First-principles data

Crystal; System; Theory; Remark; Result
interstitial H near the Ge(001)/SiO₂ interface; 4.2 Å into the Ge from interface 2, bonded to 2 Ge at charge +1, bonded to 1 Ge at charge -1; DFT-HSE06; "one site in one model; its depth differs with its charge; this method missed its lab check"; "0/-1 CTL referenced to the VBM of amorphous SiO₂ 4.16 eV; trap level (0/-1) below EC of a-SiO₂ 3.31 eV"
Hf on Si's site near the interface of SiO2 on the polar faces of 4H-SiC; 2.5 Å into the amorphous SiO2 from interface 2, the C face, (000-1), of 4H-SiC against SiO2, at a site bonded to 1 C + 3 O; DFT-HSE06; "one site in one model; includes a wider rearrangement of the stack; its rebonding leaves an atom further out short of a bond; this method missed its lab check"; "-1/-2 CTL referenced to the VBM of amorphous SiO₂ 4.79 eV; trap level (-1/-2) below EC of a-SiO₂ 2.68 eV"